Computed values

According to HSE06, a Si atom (bonded to 1 O at 1.66 Å and 3 Si at 2.34 to 2.39 Å; 2.4 Å from the defect's centre; 3.5 Å into the Si from the interface) at a Si vacancy (charge +2; 2.1 Å into the Si from the interface) in a stack of SiO₂ on silicon(001) strained 1.5% in biaxial tension (remark: one small model of the interface; atoms move off their sites) has a q_IAO(Si) in the ground state of 0.57 e.